First-principles data

formula, symmetry, case, theory, remark, result
the aqueous cleavage of the Si-N bond of Si(NHSiH3)(OSiH3)(OH)-NHSiH3 (a cluster model of silicon oxynitride) by H3PO4, -, "3 further explicit waters, etchant at 1 mol/L, associative path", B3LYP-D4/C-PCM, this method missed its lab check; ωB97M-V's Si-N barriers are far below those from measured etch rates, ΔG at 25 °C from the lower to the upper of the two points defining the ωB97M-V barrier 44.6 kJ mol⁻¹
one Hf atom on free-standing pristine monolayer GaSe, -, at the transition state for passing through, r²SCAN+rVV10, "the highest hop lies on one face, not in the crossing", vertical distance from the sheet midplane 3.76 angstrom; net Bader charge of Hf 1.00 e; m_Hirshfeld(Hf) 1.96 μB; spin moment of the whole cell (N↑ − N↓) 2 μB; r_min(Hf–Se) 2.58 angstrom; r_min(Hf–Ga) 2.96 angstrom
gas-phase reaction AlH2(dmap) → AlH2(CH3NCH2CH(CH3)O) + CH3, -, dmap: 1-dimethylamino-2-propoxide, r²SCAN-D4//PBE0-D3(BJ), not checked against measurements, reaction enthalpy at 298 K 279.7 kJ mol⁻¹
amorphous Al2O3 with 7.2 OH per nm², -, "reaction O-H* + MoF6 → O-MoF5* + HF at a full inhibitor layer of butylphosphonic acid (bound by BuPO3H2 + OH* → PC4H10O3* + H2O; 5.4 per nm²), 1.11 nm² cell", optB88-vdW//r²SCAN+rVV10, "not checked against measurements; from a constrained structure, not a true saddle; one patch of a glass that a learned potential made; the reference layer relaxed to a lower form; the slab has a lower form", "E_TS relative to the separated reactants 4.88 eV; ΔE‡ (from the adsorbed state) 5.37 eV; inhibitor-induced shift in transition-state energy (inhibited minus uninhibited surface, each at its best site) 5.81 eV"
Ta (tantalum), Im-3m, "vacancy-trapped fluorine, equilibrium vacancies, 1 bar HF + 1 bar H2, compound formation excluded", PBEsol on rescaled r²SCAN geometries, not checked against measurements, "log₁₀ c_eq (dissolved F atoms per host atom, T = 100 °C) -37.8; log₁₀ c_eq (dissolved F atoms per host atom, T = 400 °C) -22.5; log₁₀ c_eq (dissolved F atoms per host atom, T = 800 °C) -15.3"
the gas-phase dissociation GeMe2Cl → GeMe2 + Cl, -, -, ωB97M-V//ωB97X-D3(BJ), not checked against measurements; a structure keeps a stray imaginary mode, bond dissociation energy at 0 K 3.10 eV
amorphous SiO2 on the (010) surface of β-Ga2O3, -, O atom (bonded to 3 Ga at 1.83 to 1.93 Å; 5.3 Å into the β-Ga2O3 from the interface) in a stack, HSE06 ΔSCF, atoms' shifts narrowly missed their lab check; one small model of the interface, O 1s core-level shift relative to the mean binding energy inside the β-Ga2O3 0.11 eV
Hf (hafnium), P63/mmc, "vacancy-assisted Cu migration, substituting for Hf, as a complex with a vacant Hf site", RPBE on r²SCAN geometries, not checked against measurements, "activation energy for migration within the (001) plane 0.65 eV; upper bound on the migration barrier for three-dimensional diffusion 0.82 eV; highest transition-state energy among the impurity hops, referenced to the ground-state impurity–vacancy complex 0.65 eV; binding energy of the solute–vacancy pair (positive values mean binding) 0.03 eV"
a free-standing (110) film of 5 cation layers cut from monoclinic (P21/c) HfO2, -, bare, r²SCAN+rVV10, not checked against measurements, "d_1,2 (cation layers numbered from the higher-E_vac surface) 1.862 angstrom; d_2,3 (cation layers numbered from the higher-E_vac surface) 1.587 angstrom; d_3,4 (cation layers numbered from the higher-E_vac surface) 2.187 angstrom; d_4,5 (cation layers numbered from the higher-E_vac surface) 1.295 angstrom"
S at the Σ7 (321)[-111] symmetric tilt grain boundary in fcc Ir, -, one solute atom per 0.83 nm², r2SCAN, not checked against measurements, "solute energy at the most stable free-surface site on either side of the fracture, relative to substitutional solution in bulk Ir (negative = segregates) -5.14 eV"
gaseous WS3⁺, -, "doublet, cation of: tungsten trisulfide", ωB97X-D3(BJ), -, "ω_harm (mode 1 of 6, numbered by increasing wavenumber) 89 cm^-1; ω_harm (mode 2 of 6, numbered by increasing wavenumber) 95 cm^-1; ω_harm (mode 3 of 6, numbered by increasing wavenumber) 180 cm^-1; ω_harm (mode 4 of 6, numbered by increasing wavenumber) 400 cm^-1; ω_harm (mode 5 of 6, numbered by increasing wavenumber) 409 cm^-1; ω_harm (mode 6 of 6, numbered by increasing wavenumber) 590 cm^-1"
O-vacancy defect in an a-Ga-Zn-O film composition of Ga:Zn = 2:1 (atomic), -, "168-atom model no. 4, E_F = E_CBM, chemical potential from ½O2", HSE06 (relaxed in HSE06), a learned potential made the glass; not checked against measurements, "E_f + E_m (lowest formation energy, long-range migration barrier), q = +2 5.03 eV"